monoclinic magnesium tungsten oxide Mg3WO6 (space group P21/c); r²SCAN with the gap of HSE06, with independent particles; highest principal refractive index at 450 nm 2.20